{"compound": "Ru4Pt2CoNiAl8", "space_group": "I4/mmm", "method": "OFR2", "DOS near EF (about ±0.4 eV) [states/eV per atom]": 0.357, "spin polarization near the Fermi level [%]": 2.29, "largest atomic spin magnetic moment [Bohr magnetons]": 0.850}